## ordered GeS0.5Se0.25Te0.25 [#119]
LDA results
lowest zone-center optical phonon frequency (negative if imaginary): -122.5 1/cm

## RuCoAl2 intermetallic [#225]
r²SCAN results
lowest zone-center optical phonon frequency (negative if imaginary): 235.5 1/cm

## Ca3Ru2O7 [I4/mmm]
MACE-MPA-0 (machine-learned potential) results
lowest zone-center optical phonon frequency (negative if imaginary): -118.6 1/cm

## In4O12Si3 [#220]
MACE-MPA-0 (machine-learned potential) results
lowest zone-center optical phonon frequency (negative if imaginary): -43.84 1/cm

## GeO7Sc2Si [#8]
PBE results
lowest zone-center optical phonon frequency (negative if imaginary): 97.20 1/cm
mean electronic dielectric constant ε∞: 3.701
static refractive index n(0) averaged over directions: 1.924

## ScLiSn intermetallic [#216]
PBE results
lowest zone-center optical phonon frequency (negative if imaginary): 161.6 1/cm

## MnCuAg2 intermetallic [#123]
MACE-MPA-0 (machine-learned potential) results
remark: not the ground state
lowest zone-center optical phonon frequency (negative if imaginary): 92.34 1/cm

## HSeY [#187]
PBE results
lowest zone-center optical phonon frequency (negative if imaginary): 179.4 1/cm
mean electronic dielectric constant ε∞: 8.783
static refractive index n(0) averaged over directions: 2.964